Formula & Space group & Case & Theory & Remark & Result \\
\hline
triclinic In$_{2}$S$_{2}$SeSi & P$\bar{1}$ & sheet, 1 layer & rVV10 & - & computed lowest direct band-gap energy E$_{dir}$ 2.160 eV \\
rhombohedral AlCr$_{3}$Se$_{8}$Zn$_{2}$ & R$\bar{3}$m & V$_\text{Zn}^{×}$ center, 28-atom cell & HSE & doubtful: the moment doesn't fit the electron count, so bands are partly filled on this k-mesh & computed width of the largest electronic gap close to E$_{F}$ 1.025 eV; computed HOMO-LUMO energy gap ΔE$_{HL}$ 0.000 eV; net magnetic moment of the simulation cell (spin only) 16.25 μ_B; largest on-site spin moment 3.175 μ_B \\
tetragonal Pd$_{9}$ZnZr$_{2}$ & P4/mmm & Ta$_\text{Zr}$ center, 1 in 4 & r²SCAN & - & substitution energy E$_{sub}$ 1.24 eV \\
hexagonal Cu$_{2}$Ti & P6/mmm & - & optB86b-vdW & doubtful: it includes the strain energy of another functional's geometry & ΔE$_{f}$ -0.12 eV per atom \\
tetragonal Al$_{2}$CO & P$\bar{4}$m2 & N$_\text{C}$ center, 1 in 8 & revM06 & - & computed width of the largest electronic gap close to E$_{F}$ 1.929 eV; computed HOMO-LUMO energy gap ΔE$_{HL}$ 0.000 eV \\
rhombohedral AlGaS$_{3}$ & R32 & Al$_\text{i}^{×}$ center, 70-atom cell, from the pure elements & GGA-PBEsol & - & formation energy 1.06 eV \\
Pt8Te7Se & R3m & - & rev-vdW-DF2 & - & ΔE$_{f}$ -0.31 eV per atom \\
TaNbW2S8 & P-6m2 & neutral Ta vacancy, 48-atom cell, from the pure elements & TM & doubtful: it includes the strain energy of another functional's geometry & formation energy 5.69 eV \\
trigonal As$_{3}$Ga$_{8}$P$_{5}$ & P3m1 & P$_\text{Ga}^{×}$ center (site 3 of 8), 48-atom cell, from the pure elements & r²SCAN+rVV10 & - & formation energy 2.87 eV \\
trigonal Mn$_{3}$Si$_{2}$Te$_{6}$ & P$\bar{3}$1c & V$_\text{Te}^{×}$ center, 44-atom cell & HSE & not the ground state & computed width of the largest electronic gap close to E$_{F}$ 0.954 eV; computed HOMO-LUMO energy gap ΔE$_{HL}$ 0.954 eV; net magnetic moment of the simulation cell (spin only) 60 μ_B; largest on-site spin moment 4.696 μ_B \\
cubic In$_{3}$S$_{4}$ & Fd$\bar{3}$m & - & GGA-PBEsol & - & D(E) averaged from about 0.4 eV below to about 0.4 eV above E$_{F}$ 0.327 states/eV per atom \\
rhombohedral Ag$_{2}$Cu$_{3}$Pt & R3m & - & HSE & - & computed band gap E$_{g}$ 0.00 eV \\
tetragonal In$_{5}$SrY$_{4}$ & P4/mmm & - & GGA-PBEsol & - & bulk elastic modulus 54 GPa \\
Zr3TaSe7Te & Cm & neutral Te interstitial, 36-atom cell, from the pure elements & r²SCAN+D3(BJ) & - & formation energy 2.74 eV \\
tetragonal BeGeNa$_{2}$Se$_{4}$ & I$\bar{4}$ & - & MACE-MPA-0+D3(BJ) (machine-learned potential) & - & elastic tensor component C$_{11}$ 79.49 GPa; elastic tensor component C$_{12}$ 30.11 GPa; elastic tensor component C$_{13}$ 29.83 GPa; elastic tensor component C$_{33}$ 34.47 GPa; elastic tensor component C$_{44}$ 21.51 GPa \\
TaWS2Se2 & R3m & - & rVV10 & - & ΔE$_{f}$ -0.79 eV per atom \\
tetragonal GdKTe$_{4}$ & P4/nbm & - & HSE12s & - & computed band gap E$_{g}$ 0.49 eV \\
monoclinic C$_{4}$HfNbTi$_{2}$ (010) surface & Cm & 7.8 Å film & GGA-PBEsol & - & D(E) averaged from about 0.2 eV below to about 0.2 eV above E$_{F}$ 0.324 states/eV per atom \\
La2Zn6SiGe & Amm2 & - & HSE & - & ΔE$_{f}$ -0.52 eV per atom \\
tetragonal AlFe$_{3}$Si$_{2}$ & P4/mmm & Cr$_\text{Fe}$ center (next to 4 Al, 6 Fe and 4 Si), 1 in 12 & AM05 & - & D(E) averaged from about 0.4 eV below to about 0.4 eV above E$_{F}$ 0.597 states/eV per atom; spin polarization P close to the Fermi level -7.37 %; net magnetic moment of the simulation cell (spin only) 2.739 μ_B; largest on-site spin moment 1.607 μ_B \\
monoclinic As$_{3}$PSi$_{2}$Zn$_{2}$ & C2 & - & GGA-PBEsol & - & θ$_{D}$ from the mean sound velocity 391.1 K \\
tetragonal Ge$_{9}$Si$_{2}$Sn & P$\bar{4}$m2 & F$_\text{i}^{×}$ center, 48-atom cell, from the pure elements & DFT-LDA & doubtful: it includes the strain energy of another functional's geometry & formation energy -2.26 eV \\
In2TeS & R3m & sheet, 3 layers & r²SCAN+SOC & doubtful & CBM depth below vacuum 5.35 eV \\
CdHg2Zn3Se6 & Pmm2 & neutral Hg vacancy (site 2 of 2), 24-atom cell, from the pure elements & PET-OMat-S (machine-learned potential) & - & formation energy 2.10 eV \\
orthorhombic Al$_{2}$Cr & Cmcm & V$_\text{Al}^{×}$ center (next to 10 Al and 4 Cr), 48-atom cell & AM05 & - & D(E) averaged from about 0.4 eV below to about 0.4 eV above E$_{F}$ 0.531 states/eV per atom; spin polarization P close to the Fermi level 0.26 %; net magnetic moment of the simulation cell (spin only) 0.223 μ_B; largest on-site spin moment 2.192 μ_B \\
rhombohedral C$_{2}$Hf$_{3}$ (11$\bar{2}$0) surface & R$\bar{3}$m & 9.8 Å film & GGA-PBEsol & - & surface energy 3.07 J m-2 \\
orthorhombic MoNbS$_{8}$Zr$_{2}$ & Imm2 & - & DFT-LDA & - & D(E) averaged from about 0.4 eV below to about 0.4 eV above E$_{F}$ 0.374 states/eV per atom \\
monoclinic O$_{3}$PTl (001) surface & P2$_{1}$/c & 12.1 Å film & HSE & - & CBM depth below vacuum 2.22 eV \\
rhombohedral BiO$_{6}$ScZn$_{2}$ & R3 & Cu$_\text{Zn}$ center (site 2 of 2), 1 in 8 & GGA-PBEsol & - & net magnetic moment of the simulation cell (spin only) 1.046 μ_B; largest on-site spin moment 0.623 μ_B \\
zinc-blende BeS & F-43m & Pd substituting for Be, 1 in 27 & r²SCAN+rVV10 & - & net magnetic moment of the simulation cell (spin only) 2 μ_B; largest on-site spin moment 0.777 μ_B \\
tetragonal Al$_{8}$Fe$_{4}$Nd & I4/mmm & Fe$_\text{Al}^{×}$ center (14-fold site), 26-atom cell, from the pure elements & GGA-PBEsol & - & formation energy 0.96 eV \\
murdochite-type Mg$_{6}$MnO$_{8}$ & - & V$_\text{O}^{×}$ center (5-fold site), 30-atom cell, from the pure elements & DFT-LDA & doubtful: it includes the strain energy of another functional's geometry & formation energy 5.95 eV \\